At the LDA level, Sn4SeS3 (Cm) (remark: doubtful: it includes the strain energy of another functional's geometry) shows a mixing enthalpy with respect to Cmcm SnSe and Cmcm SnS of 7.426 meV atom⁻¹.